DFT results

| Crystal | System | Functional | Remark | Shortest H-bond distance r(H···O), adsorbate S-H donor [Å] | Largest S-H bond length change, adsorbed minus free molecule [Å] |
|---|---|---|---|---|---|
| EtSH adsorbed on GaAs(110), with one OH on each top Ga and one H on each top As | intact molecule, surface coverage 0.74 nm^-2 | r²SCAN+rVV10 | the surface is metastable, as it has a lower form; at best metastable, as a reacted form is lower in r2SCAN+rVV10 | 1.99 | 0.015 |